{"compound": "LaPtAs", "space_group": "P63/mmc", "method": "DFT (r2SCAN)", "La 5d orbital occupancy per atom": 2.0, "centroid of the occupied La 5d PDOS (E_F = 0) [eV]": -3.31, "La 4f orbital occupancy per atom": 0.2, "centroid of the occupied La 4f PDOS (E_F = 0) [eV]": -2.28, "Pt 5d orbital occupancy per atom": 9.0, "centroid of the occupied Pt 5d PDOS (E_F = 0) [eV]": -3.69}
{"compound": "tetragonal CaAc2TlN", "space_group": "P4/mmm", "method": "r2SCAN+rVV10", "Ac 6d orbital occupancy per atom": 1.9, "centroid of the occupied Ac 6d PDOS (E_F = 0) [eV]": -1.90, "Ac 5f orbital occupancy per atom": 0.3, "centroid of the occupied Ac 5f PDOS (E_F = 0) [eV]": -2.18, "Tl 6s orbital occupancy per atom": 1.3, "centroid of the occupied Tl 6s PDOS (E_F = 0) [eV]": -6.31}
{"compound": "hexagonal Ca3CuAl3Ge2", "space_group": "P-62m", "method": "DFT (r2SCAN)", "Cu 3d orbital occupancy per atom": 9.7, "centroid of the occupied Cu 3d PDOS (E_F = 0) [eV]": -3.47, "Al 3p orbital occupancy per atom": 2.5, "centroid of the occupied Al 3p PDOS (E_F = 0) [eV]": -3.07, "Ge 4s orbital occupancy per atom": 1.5, "centroid of the occupied Ge 4s PDOS (E_F = 0) [eV]": -8.49}
{"compound": "hexagonal La23Mg4Ni7", "space_group": "P6_3mc", "method": "DFT (r2SCAN)", "La 5d orbital occupancy per atom": 2.4, "centroid of the occupied La 5d PDOS (E_F = 0) [eV]": -1.26, "La 4f orbital occupancy per atom": 0.1, "centroid of the occupied La 4f PDOS (E_F = 0) [eV]": -1.11, "Ni 3d orbital occupancy per atom": 8.8, "centroid of the occupied Ni 3d PDOS (E_F = 0) [eV]": -2.07}
{"compound": "LaAg5F8", "space_group": "I-4m2", "method": "DFT (r2SCAN)", "F 2p orbital occupancy per atom": 5.6, "occupied F 2p band center relative to the valence band maximum [eV]": -3.68}
{"compound": "trigonal MnTaTe4", "space_group": "P-3m1", "method": "r2SCAN+rVV10", "Mn 3d orbital occupancy per atom": 5.5, "centroid of the occupied Mn 3d PDOS (E_F = 0) [eV]": -3.50, "Ta 5d orbital occupancy per atom": 4.0, "centroid of the occupied Ta 5d PDOS (E_F = 0) [eV]": -2.87, "Te 5s orbital occupancy per atom": 1.9, "centroid of the occupied Te 5s PDOS (E_F = 0) [eV]": -11.56}
{"compound": "TlVO2(SO4)·3H2O", "space_group": "P21", "method": "DFT (r2SCAN)", "H 1s orbital occupancy per atom": 0.4, "occupied H 1s band center relative to the valence band maximum [eV]": -6.77, "S 3p orbital occupancy per atom": 1.2, "occupied S 3p band center relative to the valence band maximum [eV]": -6.27, "O 2p orbital occupancy per atom": 4.9, "occupied O 2p band center relative to the valence band maximum [eV]": -3.00}
{"compound": "WPdPt2", "space_group": "P4/mmm", "method": "DFT (r2SCAN)", "W 5d orbital occupancy per atom": 4.8, "centroid of the occupied W 5d PDOS (E_F = 0) [eV]": -3.54, "Pd 4d orbital occupancy per atom": 9.3, "centroid of the occupied Pd 4d PDOS (E_F = 0) [eV]": -2.56, "Pt 5d orbital occupancy per atom": 8.9, "centroid of the occupied Pt 5d PDOS (E_F = 0) [eV]": -4.02}
{"compound": "monoclinic Cs3La2AcS6", "space_group": "C2/m", "method": "r2SCAN+rVV10", "Ac 5f orbital occupancy per atom": 0.5, "occupied Ac 5f band center relative to the valence band maximum [eV]": -1.93, "S 3p orbital occupancy per atom": 4.9, "occupied S 3p band center relative to the valence band maximum [eV]": -0.84}
{"compound": "monoclinic C12H12ClNO5", "space_group": "P2_1", "method": "r2SCAN+rVV10", "N 2p orbital occupancy per atom": 3.8, "occupied N 2p band center relative to the valence band maximum [eV]": -5.89, "Cl 3p orbital occupancy per atom": 5.1, "occupied Cl 3p band center relative to the valence band maximum [eV]": -2.99}
{"compound": "GdVO2(SeO3)2", "space_group": "P21/m", "method": "DFT (r2SCAN)", "Se 4p orbital occupancy per atom": 2.1, "occupied Se 4p band center relative to the valence band maximum [eV]": -4.87, "O 2p orbital occupancy per atom": 4.8, "occupied O 2p band center relative to the valence band maximum [eV]": -2.72}
{"compound": "rhombohedral Ba8W3Re2O24", "space_group": "R-3m", "method": "DFT (r2SCAN)", "Ba 5p orbital occupancy per atom": 5.9, "centroid of the occupied Ba 5p PDOS (E_F = 0) [eV]": -11.73, "W 5d orbital occupancy per atom": 3.1, "centroid of the occupied W 5d PDOS (E_F = 0) [eV]": -5.10, "Re 5d orbital occupancy per atom": 3.8, "centroid of the occupied Re 5d PDOS (E_F = 0) [eV]": -7.14}
{"compound": "orthorhombic SrZnOTe", "space_group": "Pnma", "method": "DFT (r2SCAN)", "Te 5p orbital occupancy per atom": 5.3, "occupied Te 5p band center relative to the valence band maximum [eV]": -1.59}
{"compound": "monoclinic strontium stannate", "space_group": "P2_1/m", "method": "DFT (r2SCAN)", "Sn 5s orbital occupancy per atom": 0.8, "occupied Sn 5s band center relative to the valence band maximum [eV]": -6.10, "Sn 5p orbital occupancy per atom": 0.9, "occupied Sn 5p band center relative to the valence band maximum [eV]": -2.84, "O 2p orbital occupancy per atom": 5.1, "occupied O 2p band center relative to the valence band maximum [eV]": -1.39}
{"compound": "CrTiAsO6", "space_group": "P-31c", "method": "r2SCAN+U", "Cr 3d orbital occupancy per atom": 4.0, "occupied Cr 3d band center relative to the valence band maximum [eV]": -2.28, "Ti 3d orbital occupancy per atom": 1.8, "occupied Ti 3d band center relative to the valence band maximum [eV]": -3.72, "As 4s orbital occupancy per atom": 0.6, "occupied As 4s band center relative to the valence band maximum [eV]": -9.80}
{"compound": "hexagonal Ti5Sb", "space_group": "P-62m", "method": "DFT (r2SCAN)", "Ti 3d orbital occupancy per atom": 3.0, "centroid of the occupied Ti 3d PDOS (E_F = 0) [eV]": -1.36, "Sb 5s orbital occupancy per atom": 1.5, "centroid of the occupied Sb 5s PDOS (E_F = 0) [eV]": -10.84, "Sb 5p orbital occupancy per atom": 3.8, "centroid of the occupied Sb 5p PDOS (E_F = 0) [eV]": -4.37}
{"compound": "tetragonal La2MgRh3Sb4", "space_group": "P-4m2", "method": "DFT (r2SCAN)", "La 5d orbital occupancy per atom": 2.2, "centroid of the occupied La 5d PDOS (E_F = 0) [eV]": -2.48, "La 4f orbital occupancy per atom": 0.2, "centroid of the occupied La 4f PDOS (E_F = 0) [eV]": -1.59, "Rh 4d orbital occupancy per atom": 8.5, "centroid of the occupied Rh 4d PDOS (E_F = 0) [eV]": -2.54}
{"compound": "La3RhSi3", "space_group": "C2/m", "method": "DFT (r2SCAN)", "La 5d orbital occupancy per atom": 2.2, "centroid of the occupied La 5d PDOS (E_F = 0) [eV]": -2.04, "La 4f orbital occupancy per atom": 0.1, "centroid of the occupied La 4f PDOS (E_F = 0) [eV]": -1.65, "Rh 4d orbital occupancy per atom": 8.3, "centroid of the occupied Rh 4d PDOS (E_F = 0) [eV]": -2.96}
{"compound": "trigonal Mg3Ag4In2", "space_group": "P-3m1", "method": "DFT (r2SCAN)", "Ag 4d orbital occupancy per atom": 9.8, "centroid of the occupied Ag 4d PDOS (E_F = 0) [eV]": -5.61, "In 5s orbital occupancy per atom": 1.5, "centroid of the occupied In 5s PDOS (E_F = 0) [eV]": -6.21, "In 5p orbital occupancy per atom": 3.3, "centroid of the occupied In 5p PDOS (E_F = 0) [eV]": -3.08}
{"compound": "tetragonal Sc6AgGa2", "space_group": "P4_2/mnm", "method": "DFT (r2SCAN)", "Sc 3d orbital occupancy per atom": 1.8, "centroid of the occupied Sc 3d PDOS (E_F = 0) [eV]": -1.21, "Ag 4d orbital occupancy per atom": 9.7, "centroid of the occupied Ag 4d PDOS (E_F = 0) [eV]": -5.69, "Ga 4s orbital occupancy per atom": 1.3, "centroid of the occupied Ga 4s PDOS (E_F = 0) [eV]": -6.41}
{"compound": "tetragonal Au2SnSb", "space_group": "P4/mmm", "method": "DFT (r2SCAN)", "Au 5d orbital occupancy per atom": 9.6, "centroid of the occupied Au 5d PDOS (E_F = 0) [eV]": -4.88, "Sn 5s orbital occupancy per atom": 1.8, "centroid of the occupied Sn 5s PDOS (E_F = 0) [eV]": -7.04, "Sn 5p orbital occupancy per atom": 2.5, "centroid of the occupied Sn 5p PDOS (E_F = 0) [eV]": -3.46}
{"compound": "orthorhombic Nb3MoRu2", "space_group": "Cmmm", "method": "DFT (r2SCAN)", "Nb 4d orbital occupancy per atom": 4.0, "centroid of the occupied Nb 4d PDOS (E_F = 0) [eV]": -3.21, "Mo 4d orbital occupancy per atom": 5.3, "centroid of the occupied Mo 4d PDOS (E_F = 0) [eV]": -2.69, "Ru 4d orbital occupancy per atom": 7.2, "centroid of the occupied Ru 4d PDOS (E_F = 0) [eV]": -3.41}
{"compound": "tetragonal Y4Mg3Ru", "space_group": "P4/mmm", "method": "DFT (r2SCAN)", "Y 4d orbital occupancy per atom": 2.3, "centroid of the occupied Y 4d PDOS (E_F = 0) [eV]": -1.36, "Ru 4d orbital occupancy per atom": 7.5, "centroid of the occupied Ru 4d PDOS (E_F = 0) [eV]": -1.81}
{"compound": "monoclinic C20H15BrO3S", "space_group": "P2_1", "method": "r2SCAN+rVV10", "S 3p orbital occupancy per atom": 3.8, "occupied S 3p band center relative to the valence band maximum [eV]": -3.53, "Br 4p orbital occupancy per atom": 5.0, "occupied Br 4p band center relative to the valence band maximum [eV]": -2.37}